tetragonal SnBeAg2Te4 (I-4), carriers: holes / HSE06 / HSE06 hole effective mass along the lightest direction: 0.41 mₑ / HSE06-calculated hole mass m_h along the highest-mass direction: 0.53 mₑ / assured DOS mass m_d* for holes from HSE06: 0.53 mₑ / valence band complexity factor N_v*K* from HSE06: 1.2 / assured HSE06 complexity factor for holes: 1.2 / minimum vertical separation between the two highest valence bands near the VBM (HSE06): 0.00 eV
tetragonal MgAg2SiTe4 (I-4), carriers: holes / HSE06 / HSE06 hole effective mass along the lightest direction: 0.48 mₑ / HSE06-calculated hole mass m_h along the highest-mass direction: 0.71 mₑ / assured DOS mass m_d* for holes from HSE06: 0.61 mₑ / valence band complexity factor N_v*K* from HSE06: 1.0 / assured HSE06 complexity factor for holes: 1.0 / minimum vertical separation between the two highest valence bands near the VBM (HSE06): 0.04 eV
Bi2OSe2 (P4/nmm), carriers: holes / HSE06 / HSE06 hole effective mass along the lightest direction: 0.11 mₑ / assured DOS mass m_d* for holes from HSE06: 0.99 mₑ / valence band complexity factor N_v*K* from HSE06: 14.1 / assured HSE06 complexity factor for holes: 14.1 / minimum vertical separation between the two highest valence bands near the VBM (HSE06): 0.14 eV
tetragonal SnMgCu2Te4 (I-42m), carriers: holes / HSE06 / HSE06 hole effective mass along the lightest direction: 0.45 mₑ / HSE06-calculated hole mass m_h along the highest-mass direction: 0.49 mₑ / assured DOS mass m_d* for holes from HSE06: 0.67 mₑ / valence band complexity factor N_v*K* from HSE06: 1.7 / assured HSE06 complexity factor for holes: 1.7 / minimum vertical separation between the two highest valence bands near the VBM (HSE06): 0.01 eV
BiS2 (C2/m), carriers: holes / HSE06 / HSE06 hole effective mass along the lightest direction: 0.27 mₑ / HSE06-calculated hole mass m_h along the highest-mass direction: 1.29 mₑ / assured DOS mass m_d* for holes from HSE06: 0.65 mₑ / valence band complexity factor N_v*K* from HSE06: 4.1 / assured HSE06 complexity factor for holes: 1.4 / minimum vertical separation between the two highest valence bands near the VBM (HSE06): 0.03 eV
monoclinic SnZnCu2Te2Se2 (C2), carriers: holes / HSE06 / HSE06 hole effective mass along the lightest direction: 0.19 mₑ / HSE06-calculated hole mass m_h along the highest-mass direction: 0.77 mₑ / assured DOS mass m_d* for holes from HSE06: 0.34 mₑ / valence band complexity factor N_v*K* from HSE06: 0.9 / assured HSE06 complexity factor for holes: 0.9 / minimum vertical separation between the two highest valence bands near the VBM (HSE06): 0.08 eV
orthorhombic ZnCd4S5 (Cmc21), carriers: holes / HSE06 / HSE06 hole effective mass along the lightest direction: 1.09 mₑ / HSE06-calculated hole mass m_h along the highest-mass direction: 1.48 mₑ / assured DOS mass m_d* for holes from HSE06: 1.33 mₑ / valence band complexity factor N_v*K* from HSE06: 1.1 / assured HSE06 complexity factor for holes: 1.1 / minimum vertical separation between the two highest valence bands near the VBM (HSE06): 0.02 eV